DFT results

Within DFT-r2SCAN, H diffusion along the coincidence interface of Ru(0001) with Ti-terminated TiN(111) (matched at 16:13 surface cells, rotated by 13.9°, TiN strained by 0.3% and 0.3%) (remark: this method missed its lab check; an idealized interface) is found to have a migration barrier of the interstitial H (along [2-1-10]) of 0.66 eV and a migration barrier of the interstitial H (along [01-10]) of 0.66 eV.